{"formula": "orthorhombic Tl₂PdCl₃F(120) slab", "sg": "Amm2", "xc": "band alignment (HSE06, as a correction to r2SCAN+rVV10)", "barrier height min(Φ_e, Φ_h) from GaAs at the HSE06 level [eV]": -0.48, "HSE06 conduction band offset relative to GaAs [eV]": -0.48, "HSE06 valence band offset (hole barrier) from GaAs [eV]": 1.07}
{"formula": "hexagonal InGaO₃(101̄0) slab", "sg": "P6₃/mmc", "xc": "band alignment (HSE06, as a correction to r2SCAN+rVV10)", "barrier height min(Φ_e, Φ_h) from GaAs at the HSE06 level [eV]": -0.13, "HSE06 conduction band offset relative to GaAs [eV]": -0.13, "HSE06 valence band offset (hole barrier) from GaAs [eV]": 2.02}